crystal  space group  system  method  result
Ag₈Al₃  C2/m  -  MS1  near-Fermi-level density of states (DOS, window half-width ≈ 0.4 eV) 0.256 states/eV per atom
Co₄PtAl₅  P4/mmm  neutral Co vacancy (VCo) (site 2 of 2), supercell size: 40 atoms  SOGGA  near-Fermi-level density of states (DOS, window half-width ≈ 0.4 eV) 0.441 states/eV per atom
LaRhSn2  Cmcm  (001) surface, 9.2 Å film  r²SCAN  near-Fermi-level density of states (DOS, window half-width ≈ 0.2 eV) 0.663 states/eV per atom
Hf₅ZrCu₁₀  I4mm  -  SOGGA  calculated VBM–CBM gap 0.0 eV
Li2TlCl3  -  (010) film, about 8 Å thick (on the ordered crystal's own axes)  TASK  electron affinity 1.5 eV
Rb2Ag2ZrSe2Te2  C2  Ba substituting for Rb, 1 in 8  r²SCAN  substitution energy -0.1 eV
Mg₃Cd₂Zn₃S₈  Pm  neutral Mg vacancy (VMg) (site 1 of 3), 32-atom supercell, referenced to the pure elements  GGA-PBEsol  defect formation energy 5.7 eV
Li2AlGaSe4  P-42m  -  HSE  volume per atom 23 Å3/atom